First-principles data

When YMg6Zr in P4/mmm is calculated with DFT-r2SCAN, the d_NN(Mg–Mg) is 3.15 Å, the nearest-neighbour bond length d(Mg–Zr) is 3.15 Å and the nearest-neighbour bond length d(Y–Mg) is 3.25 Å.